{"formula": "aqueous cleavage of the Si-O bond of Si(CH2SiH3)(OH)2-OSiH3 (a cluster model of a low-k film or a silane's monolayer) by water", "case": "3 further explicit waters, in pure water, associative path", "xc": "r2SCAN-D4/SMD//B3LYP-D4", "remark": "this method missed its lab check; the change with temperature is unreliable", "log10(k_Eyring/s⁻¹) per bond at 80 °C in pure water": -1.7, "log10(k_Eyring/s⁻¹) per bond at 160 °C in pure water": -0.9}
{"formula": "aqueous-phase oxidation of the germanium–silicon bond in Ge(SiH3)(OH)2-SiH3 (a model cluster for SiGe) using H2O2 as the oxidant along with HCl", "case": "3 further explicit waters, etchant at 1 mol/L, its parts already together, multistep oxidation", "xc": "r2SCAN-D4/SMD//B3LYP-D4", "remark": "this method missed its lab check; the change with temperature is unreliable; ωB97M-V's barriers for Ge and SiGe are far above those from measured etch rates", "lg(k/s⁻¹) per bond from Eyring theory at 80 °C and c(preassociated etchant) = 1 mol/L": 0.7}
{"formula": "aqueous oxidation of the Si-C bond of SiF3-CH3 (a cluster model of a low-k organosilicate) by HO2⁻", "case": "3 further explicit waters, etchant at 1 mol/L, multistep oxidation", "xc": "DLPNO-CCSD(T)/CBS//B3LYP-D4 plus ωB97M-V/SMD solvation", "remark": "this method missed its lab check; the change with temperature is unreliable; B3LYP-D4 and ωB97M-V disagree, so the saddle may be misplaced", "lg(k/s⁻¹) per bond from Eyring theory at 80 °C and c(etchant) = 1 mol/L": -1.5}
{"formula": "aqueous oxidation of the Si-Si bond of SiH(GeH3)(SiH3)-SiH3 (a cluster model of SiGe) by peracetic acid", "case": "3 further explicit waters, etchant at 1 mol/L, one-step oxidation", "xc": "ωB97M-V/C-PCM//B3LYP-D4", "remark": "this method missed its lab check; the change with temperature is unreliable", "lg(k/s⁻¹) per bond from Eyring theory at 80 °C and c(etchant) = 1 mol/L": -7.7}
{"formula": "tin-oxo resist model compound Sn(CH3)(OH)2-OSn(OH)2CH3 undergoing Sn–O cleavage by NH3 in aqueous medium", "case": "3 further explicit waters, etchant at 1 mol/L, a path on which the metal first binds the new group", "xc": "LC-ωPBE-D3(BJ)/SMD//B3LYP-D4", "remark": "this method missed its lab check; the change with temperature is unreliable; the metal has fewer neighbors than in many solids, so may react far more easily than its film; the metal may hold too few waters; ωB97M-V's barriers on metals are below measured ones; forms with a further bridge, which can be much lower, were left out", "lg(k/s⁻¹) per bond from Eyring theory at 80 °C and c(etchant) = 1 mol/L": 8.0}
{"formula": "aqueous cleavage of the Si-Cl bond of Si(SiH3)3-Cl (a cluster model of silicon after a halogen's etch) by HO2⁻ (keeping its O-O bond)", "case": "3 further explicit waters, etchant at 1 mol/L, associative path", "xc": "ωB97M-V/C-PCM//B3LYP-D4", "remark": "this method missed its lab check; the change with temperature is unreliable; rough, as its top isn't a saddle", "lg(k/s⁻¹) per bond from Eyring theory at 80 °C and c(etchant) = 1 mol/L": 6.4}
{"formula": "cleavage of the Sn–O bond of the tin silicate cluster model Sn(OH)3-OSi(OH)3 by HF2⁻ in water", "case": "3 further explicit waters, etchant at 1 mol/L, a path on which the metal first binds the new group", "xc": "r2SCAN-D4/SMD//B3LYP-D4", "remark": "this method missed its lab check; the change with temperature is unreliable; the metal has fewer neighbors than in many solids, so may react far more easily than its film; the metal may hold too few waters; ωB97M-V's barriers on metals are below measured ones; forms with a further bridge, which can be much lower, were left out", "lg(k/s⁻¹) per bond from Eyring theory at 80 °C and c(etchant) = 1 mol/L": 5.4}
{"formula": "the aqueous cleavage of the Si-Cl bond of SiCl3-Cl by OH⁻", "case": "3 further explicit waters, etchant at 1 mol/L, associative path", "xc": "ωB97M-V/C-PCM//B3LYP-D4", "remark": "this method missed its lab check; the change with temperature is unreliable", "lg(k/s⁻¹) per bond from Eyring theory at 80 °C and c(etchant) = 1 mol/L": 4.2}